{"formula": "MgSe", "sg": "P4₂/mnm, No. 136", "xc": "BEEF-vdW", "lowest optical phonon at the zone centre (negative if imaginary) [cm⁻¹]": 33.63}
{"formula": "Rh3Ni2", "sg": "C2/m", "xc": "PET-OMat-S (machine-learned potential)", "lowest optical phonon at the zone centre (negative if imaginary) [cm⁻¹]": 157.0}
{"formula": "ZnCd2", "sg": "Fm-3m", "xc": "PET-OMat-S (machine-learned potential)", "lowest optical phonon at the zone centre (negative if imaginary) [cm⁻¹]": 85.37}
{"formula": "Co₃Ni", "sg": "Pm-3m, No. 221", "case": "pressure: 4.5 GPa", "xc": "HISS", "lowest optical phonon at the zone centre (negative if imaginary) [cm⁻¹]": 206.8}
{"formula": "BiTeF", "sg": "P63mc", "xc": "PET-MAD-S 1.6 (machine-learned potential)", "lowest optical phonon at the zone centre (negative if imaginary) [cm⁻¹]": 12.19}
{"formula": "MoPt2-type VPt2", "sg": "Immm", "case": "+1% biaxial strain in the (001) plane", "xc": "r²SCAN", "lowest optical phonon at the zone centre (negative if imaginary) [cm⁻¹]": 105.1}
{"formula": "CuNiRhSn", "sg": "F-43m, No. 216", "xc": "PET-OMat-S (machine-learned potential)", "lowest optical phonon at the zone centre (negative if imaginary) [cm⁻¹]": 140.2}
{"formula": "CdGeK₂Se₄", "sg": "I-42m, No. 121", "xc": "r2SCAN+D3(BJ)", "lowest optical phonon at the zone centre (negative if imaginary) [cm⁻¹]": 60.13, "mean electronic relative permittivity": 5.234, "long-wavelength refractive index (mean over directions)": 2.288, "birefringence (extraordinary less ordinary index)": 0.323}